Simulation summary

A (001)-oriented surface of Ru₃Hf₅ in P4/mmm was studied in DFT-r2SCAN, where its surface energy equals 2.02 J/m2.
A (101̄2)-oriented surface of SnHf₃N₂ in P6₃/mmc was studied in DFT-r2SCAN, where its surface energy equals 1.58 J/m2.
A (100)-oriented surface of Ni₃Fe₅ in Cmmm was studied in DFT-r2SCAN, where its surface energy equals 2.54 J/m2.
A (111̄)-oriented surface of CdAg₂GeTe₂Se₂ in C2 was studied in DFT-r2SCAN (remark: may be polar), where its surface energy equals 0.31 J/m2.